DFT results

[PBEsol ΔSCF on r2SCAN+rVV10 geometries] Si(110), with one H on each top Si atom, F atom (bonded to Si of the surface; one of 3 alike) of reacted ClF3 (split into Cl (on Si) and 3 × F (on Si)), coverage 0.80 per nm² (remark: not checked against measurements; other products may be lower): F 1s core-level shift vs. the mean of the 3 F atoms bonded to Cl in gas-phase ClF₃ = -2.01 eV